transition-state theory on r2SCAN+rVV10 predicts that the reaction O-H* + Ru(EtCp)2 → O-Ru(EtCp)* + EtCpH (Ru(EtCp)2 = bis(ethylcyclopentadienyl)ruthenium) at a full inhibitor layer of benzotriazole (bound by benzotriazole + OH* → C6H4N3* + H2O; 2.1 per nm²), less one molecule per cell, on amorphous SiO2 with 4.1 OH per nm² (1.45 nm² cell, gas at 10 Pa) (remark: not checked against measurements; one patch of a glass that a learned potential made; the reference layer relaxed to a lower form; the slab has a lower form; with estimated vibrations) has a log10 of the prefactor of desorption of the gaseous product in s⁻¹ (250 °C) of 17.9.
transition-state theory on r2SCAN+rVV10 gives the reaction [C4H10O3P]H* + Ru(EtCp)2 → [C4H10O3P]Ru(EtCp)* + EtCpH (Ru(EtCp)2 = bis(ethylcyclopentadienyl)ruthenium) at a full inhibitor layer of butylphosphonic acid (bound by BuPO3H2 + OH* → PC4H10O3* + H2O; 4.5 per nm²), less one molecule per cell, on hydroxylated monoclinic ZrO2(-111), with 4.5 bridging OH per nm² (1.33 nm² cell, gas at 10 Pa) (remark: not checked against measurements; the reference layer relaxed to a lower form; with estimated vibrations) a log10 of the prefactor of desorption of the gaseous product in s⁻¹ (250 °C) of 19.1 and a log10 of the rate constant of desorption of the gaseous product in s⁻¹ (250 °C) of 8.1.
transition-state theory on r2SCAN+rVV10 gives the reaction [C4H10O3P]H* + Hf(OtBu)4 → [C4H10O3P]Hf(OtBu)3* + tBuOH (Hf(OtBu)4 = tetrakis(tert-butoxo)hafnium) at a full inhibitor layer of butylphosphonic acid (bound by BuPO3H2 → PC4H10O3* + ½ H2; 5.4 per nm²), less one molecule per cell, on clean W(110) surface (1.48 nm² supercell, gas pressure 10 Pa) (remark: not checked against measurements; a product has no bond to the surface, and might desorb; the reference layer relaxed to a lower form; with estimated vibrations) a log10 of the prefactor of desorption of the gaseous product in s⁻¹ (250 °C) of 20.2 and a log10 of the rate constant of desorption of the gaseous product in s⁻¹ (250 °C) of 11.6.